Simulation summary

rev-vdW-DF2//r2SCAN+rVV10 gives the reaction SiH3Cl(g) → SiH2Cl* + H* (dissociative adsorption) at the two atoms of one dimer (bare Si and bare Si) on otherwise Cl-terminated Si(001)-(2×1) (lateral cell size 2.36 nm²) (remark: not checked against measurements) an adsorption energy before reaction (negative if bound) of -0.65 eV and a reaction energy (from the separated reactants to the product) of -2.27 eV.
HSE06-D3(BJ)//r2SCAN+rVV10 predicts that the etch step (*O)2Si(OH)2 + H2O(g) → (*O)Si(OH)3 + *OH (H2O breaking the Si-O back bond) on α-quartz SiO$_{2}$(0001) with a geminal silanol density of 9.7 × 10^14 OH/cm² (A = 1.44 nm² per surface cell) (remark: not checked against measurements) has an adsorption energy before reaction (negative if bound) of -0.52 eV, a reaction energy (from the separated reactants to the product) of 0.37 eV and a reaction energy (from the separated reactants to the product, at the best site found) of 0.19 eV.
RPBE//r2SCAN+rVV10 predicts that the etch step CH3Cl(g) → CH3 (on 3 Ru) + Cl (on 3 Ru) (CH3Cl breaking its C-Cl bond) on adsorbate-free Ru(0001) (A = 1.01 nm² per surface cell) (remark: not checked against measurements) has an adsorption energy before reaction (negative if bound) of 0.04 eV and a reaction energy (from the separated reactants to the product) of -1.43 eV.
HSE06-D3(BJ)//r2SCAN+rVV10 gives the reaction Si3H8(g) + H* → Si2H5* + SiH4(g) (exchange with a surface group; the molecule's Si atom gives one of its own H atoms to the leaving group, and takes the surface's) at a surface Ge atom next to Ge on hydrogen-covered silicon (001) 2×1 surface (lateral cell area of 2.36 nm²) (remark: not checked against measurements) an adsorption energy before reaction (negative if bound) of -0.67 eV, a reaction energy (from the separated reactants to the separated products) of -0.66 eV, a reaction energy (from the separated reactants to the adsorbed products, before desorption) of -0.95 eV and a desorption energy of the gaseous product of 0.29 eV.
HSE06-D3(BJ)//r2SCAN+rVV10 with a CCSD(T) cluster correction gives the etch step (*N)Si(OH)3 + H2O(g) → *NH + Si(OH)4(g) (H2O breaking the last Si-N back bond; once the site has reacted with 2 H2O) on amorphous Si$_{3}$N$_{4}$ surface terminated with 4.3 NH$_{2}$ and 4.3 NH per nm² (Si site with initial Si-O bond lengths of 1.62, 1.64 and 1.64 Å and Si-N of 1.75 Å, cleavage of the 1.75 Å bond, 1.16 nm² surface cell) (remark: not checked against measurements; one patch of a glass that a learned potential made; one site of one small amorphous model; the surface is metastable, as it has a lower form) an adsorption energy before reaction (negative if bound) of -0.45 eV.
RPBE//r2SCAN+rVV10 predicts that the reaction PH3(g) → PH2* + H* (dissociative adsorption) at two bonded surface atoms (bare Ge and bare Ge) on H/Ge(110) surface, H-covered everywhere but the reaction site (lateral cell area of 1.36 nm²) (remark: not checked against measurements) has an adsorption energy before reaction (negative if bound) of -0.18 eV and a reaction energy (from the separated reactants to the product) of -0.78 eV.
HSE06-D3(BJ)//r2SCAN+rVV10 gives the etch step HBr(g) → Br (held as an anion, near the surface but with no covalent bond to it) + H (on 1 O) (HBr splitting its H-Br bond, starting over Hf and O) on amorphous HfO$_{2}$ with an OH coverage of 6.7 nm⁻² (A = 1.19 nm² per surface cell) (remark: not checked against measurements; one patch of a glass that a learned potential made) an adsorption energy before reaction (negative if bound) of -0.47 eV and a reaction energy (from the separated reactants to the product) of -1.41 eV.
ωB97M-V//r2SCAN+rVV10 gives the reaction PH3(g) → PH2* + H* (dissociative adsorption; PH2 goes to the Al atom and H to the As atom) at two bonded surface atoms (bare Al and bare As) on clean AlAs (110) (lateral cell area of 1.36 nm²) (remark: not checked against measurements) an adsorption energy before reaction (negative if bound) of -0.97 eV and a reaction energy (from the separated reactants to the product) of -0.64 eV.
ωB97M-V//r2SCAN+rVV10 predicts that the reaction O-H* + W(NtBu)2(NMe2)2 → O-W(NtBu)2(NMe2)* + HNMe2 (first ligand exchange) on hydroxylated α-Al$_{2}$O$_{3}$(0001) with 15.3 bridging OH/nm² (lateral cell area of 1.37 nm²) (remark: not checked against measurements) has an adsorption energy before reaction (negative if bound) of -1.09 eV and a reaction energy (from the separated reactants to the separated products, at the best site found) of -1.67 eV.
r2SCAN+rVV10 predicts that the reaction O-H* + HfCl4 → O-HfCl3* + HCl (first ligand exchange) on amorphous InGaZnO$_{4}$ with 6.9 OH/nm² (lateral cell area of 1.16 nm²) (remark: not checked against measurements; a more strongly bound state lies off this path; one patch of a glass that a learned potential made) has an adsorption energy before reaction (negative if bound) of -2.75 eV.
RPBE//r2SCAN+rVV10 predicts that the reaction Si2H6(g) → Si2H5* + H* (dissociative adsorption) at the two atoms of one dimer (bare Si and bare Si) on clean Si(001)-(2×1) surface with a nearby C atom in the nearest equivalent top site without a bond to the reaction site (lateral cell area of 2.36 nm²) (remark: not checked against measurements) has an adsorption energy before reaction (negative if bound) of 0.12 eV and a reaction energy (from the separated reactants to the product) of -1.67 eV.
ωB97M-V//r2SCAN+rVV10 gives the reaction In(CH3)3(g) + NH2* → NH(In(CH3)2)* + CH4(g) (exchange with a surface group; the two bonds swap partners) at a surface Al atom on otherwise bare AlN(10-10) (neighbouring N site occupied by H, cell area 1.23 nm²) (remark: not checked against measurements; the reference surface relaxed to a lower form; the surface rearranged as it relaxed) an adsorption energy before reaction (negative if bound) of -2.48 eV.
ωB97M-V//r2SCAN+rVV10 gives the ligand transfer F* + SiHCl(CH3)2 → H* + SiFCl(CH3)2, which hands H to the added Al atom (originally bonded to 5 F) on AlF$_{3}$/α-AlF$_{3}$(01-12) with one AlF$_{3}$ unit added (A = 1.92 nm² per surface cell) (remark: not checked against measurements) an adsorption energy before reaction (negative if bound) of -1.07 eV, a reaction energy (from the separated reactants to the separated products) of 0.24 eV, a reaction energy (from the separated reactants to the adsorbed products, before desorption) of -1.10 eV and a desorption energy of the gaseous product of 1.33 eV.